First-principles data

Ca8Pd3Pt2 in Cmmm / DFT (r2SCAN) / worst-axis resistivity scaling figure of merit ρ0 × λ: 41.5 ×10⁻¹⁶ Ω m²
CsThBr5 in C2/c / r2SCAN+rVV10 / ΔE_hull: 82 meV per atom / E_coh: 4.04 eV/atom / mass density: 4.73 g/cm³ / heat of formation with spin-orbit effects included: -1.964 eV/atom
La2Ni3Ru in No. 166 / DFT (r2SCAN) / ΔHf: -0.3 eV/atom
Sr2TiPd4Sb3 in P-4m2 / DFT (r2SCAN) / net magnetic moment μ: 0.1 Bohr magnetons per atom